Computed values

Within PET-OMAD-S (machine-learned potential), In2AlSbAs2 [P-3m1] is found to have a shear modulus (Hill average) of 24.12 GPa, a Young's modulus (Hill average) of 64.25 GPa, an elastic constant C11 of 100.4 GPa, an elastic constant C12 of 45.33 GPa, an elastic constant C13 of 48.55 GPa and an elastic constant C33 of 87.77 GPa.
Within SevenNet-0 (machine-learned potential), Bi₃Ag₇ [C2/m, monoclinic] is found to have a shear modulus (Hill average) of 4.28 GPa, a Young's modulus (Hill average) of 12.48 GPa, a Poisson's ratio (Hill average) of 0.459, a longitudinal speed of sound in a polycrystal of 2.341 km/s, a transverse speed of sound in a polycrystal of 0.646 km/s and an elastic Debye temperature of 77.86 K.
Within rev-vdW-DF2, HfH₂S₂ [C2/m, monoclinic] (in the HfH₂Se₂ lattice) is found to have a shear modulus (Hill average) of 11.16 GPa, a Young's modulus (Hill average) of 25.26 GPa and a Poisson's ratio (Hill average) of 0.131.
Ni₉PdCo₂ [P4/mmm, tetragonal] was studied in EAM (force field), where its shear modulus (Hill average) equals 73.00 GPa, its Young's modulus (Hill average) equals 192.2 GPa, its elastic constant C11 equals 232.3 GPa, its elastic constant C12 equals 148.5 GPa, its elastic constant C13 equals 146.9 GPa and its elastic constant C33 equals 221.1 GPa.
Within MACE-MPA-0+D3(BJ) (machine-learned potential), BeHg₃CdTe₅ [R3m, rhombohedral] is found to have a shear modulus (Hill average) of 12.60 GPa, a Young's modulus (Hill average) of 34.44 GPa, an elastic constant C11 of 61.45 GPa, an elastic constant C12 of 35.03 GPa, an elastic constant C13 of 29.13 GPa and an elastic constant C33 of 80.51 GPa.
silver gallium telluride [P4̄m2, tetragonal] was studied in vdW-DF3-opt2, where its shear modulus (Hill average) equals 13.92 GPa, its Young's modulus (Hill average) equals 37.87 GPa, its elastic constant C11 equals 63.58 GPa, its elastic constant C12 equals 29.81 GPa, its elastic constant C13 equals 39.64 GPa and its elastic constant C33 equals 61.44 GPa.
CsFr₃BrCl₃ [Amm2, orthorhombic] was studied in PET-MAD-S 1.6 (machine-learned potential), where its shear modulus (Hill average) equals 3.92 GPa, its Young's modulus (Hill average) equals 10.45 GPa, its Poisson's ratio (Hill average) equals 0.334, its longitudinal speed of sound in a polycrystal equals 1.878 km/s, its transverse speed of sound in a polycrystal equals 0.939 km/s and its elastic Debye temperature equals 87.42 K.
Within SevenNet-l3i5 (machine-learned potential), SiW2AlC2 [P63/mmc] is found to have a shear modulus (Hill average) of 33.00 GPa, a Young's modulus (Hill average) of 95.25 GPa, an elastic constant C11 of 356.3 GPa, an elastic constant C12 of 328.7 GPa, an elastic constant C13 of 197.8 GPa and an elastic constant C33 of 370.0 GPa.